Ba₂As in I4/mmm by DFT-PBEsol → ΔHf -0.89 eV per atom
Ni₉Ga₂Ge in P3̄m1 by r2SCAN+rVV10 → ΔHf -0.28 eV per atom
Cs₂SiClBr₅ in I4mm by DFT (r2SCAN) → ΔHf -1.55 eV per atom
BaPb₂SnTe₄ in P2/m by DFT (r2SCAN) → ΔHf -0.81 eV per atom
Cu₄ZnGe₂ in P4/mmm by optB88-vdW (remark: doubtful: it includes the strain energy of another functional's geometry) → ΔHf 0.16 eV per atom
CaAu₂ in Imma by r2SCAN+D3(BJ) (remark: doubtful: it includes the strain energy of another functional's geometry) → ΔHf -0.75 eV per atom
NaMnO₂ in P2/c by GAM (remark: doubtful: it includes the strain energy of another functional's geometry) → ΔHf -1.50 eV per atom
TiOs₂Ge in Fm3̄m by PET-MAD-S 1.6 (machine-learned potential) → ΔHf -0.47 eV per atom
InBiSe₄ in P2/c by DFT-PBEsol → ΔHf -0.22 eV per atom
CsRbPb2Cl6 in Pmn21 by DFT (r2SCAN) → ΔHf -1.77 eV per atom
CdGa₂S₃Se in P1 by SevenNet-l3i5 (machine-learned potential) → ΔHf -0.67 eV per atom
Sc₂Te₃ in P2₁/m by DFT (r2SCAN) → ΔHf -1.44 eV per atom
CaYAgSSe₂ in Cmcm by DFT-PBEsol → ΔHf -1.53 eV per atom
Mg₂Cd₄TeSSe₄ in C2/m by DFT (LDA) (remark: doubtful: it includes the strain energy of another functional's geometry) → ΔHf -0.68 eV per atom
Mg₅SSeTe₃ in R3m by SCAN+rVV10 → ΔHf -1.16 eV per atom
Hf₂ZrVN₄ in P3m1 by r2SCAN+SOC → ΔHf -1.59 eV per atom